Calculated properties

monoclinic C10H9ClN2O4 in Pc, #7 by r2SCAN+rVV10 -> number of electrons in occupied 2p states per C atom 2.8, occupied C 2p band center relative to the valence band maximum -4.85 eV, number of electrons in occupied 1s states per H atom 0.7, occupied H 1s band center relative to the valence band maximum -5.93 eV, number of electrons in occupied 2p states per O atom 4.7, occupied O 2p band center relative to the valence band maximum -3.08 eV
NpNiSi3 in I4mm by r2SCAN -> number of electrons in occupied 6d states per Np atom 2.7, barycentre of the filled part of the Np 6d band referenced to the Fermi energy -4.19 eV, number of electrons in occupied 5f states per Np atom 4.2, barycentre of the filled part of the Np 5f band referenced to the Fermi energy -1.09 eV, number of electrons in occupied 3d states per Ni atom 8.9, barycentre of the filled part of the Ni 3d band referenced to the Fermi energy -3.16 eV